DFT results

r²SCAN+rVV10 gives (0001)-oriented wurtzite Al₀.₆₇Sc₀.₃₃N between shorted (111)-oriented platinum electrodes (8 cation planes thick, ordered alloy with zigzag chains of the rarer cation, fcc Pt strained to fit the film, abrupt single-domain model, polarized from bottom to top, with one N vacancy in the layer of cation plane 2 from the bottom, one per 55 Å², neutral cell) (remark: not checked against measurements) a distance from the emptied site to the nearest Sc (after relaxation) of 2.10 Å, a distance from the emptied site to the nearest N (after relaxation) of 2.62 Å and a distance from the emptied site to the nearest Al (after relaxation) of 1.84 Å.